First-principles data

WC run on L12 Ni3Mn finished: net moment = 1.14 μB per atom [lab value: saturation moment per atom = 1.02 μB (Cu3Au type (L1_2))]
DFT-HSE06 run on Y3MoO6 in R-3 finished: net moment = 0.30 μB per atom
rMGGAC run on tetragonal Cu2MnSiSe4 in I-42m, ε_biax = +1.6% in the (001) plane finished: net moment = 0.62 μB per atom
WC run on monoclinic Sr2CrNbO6 in C2/m, +3% uniaxial strain parallel to [010] (remark: not the ground state) finished: net moment = 0.30 μB per atom
LDA+SOC run on trigonal BaRhPO6 in P312 finished: net moment = 0.00 μB per atom
DFT-r2SCAN run on tetragonal Sr2NiO2F2 in I4/mmm finished: net moment = 0.16 μB per atom
N12 run on orthorhombic Mn2FeGe3 in Cmmm finished: net moment = 0.87 μB per atom
DFT-r2SCAN run on rhombohedral Mg2Co3Ga in R-3m, ε_biax = -2% in the (0001) plane finished: net moment = 0.70 μB per atom